DFT results

Crystal & Space group & Theory & Remark & Formation energy [eV per atom] \\
\hline
monoclinic intermetallic CoPdNi & C2/m, monoclinic & DFT-HSE06 & doubtful: it includes the strain energy of another functional's geometry & -0.20 \\
rhombohedral tin sesquiselenide (Sn$_{2}$Se$_{3}$) & R-3m, rhombohedral & r²SCAN+D3(BJ) & - & -0.43 \\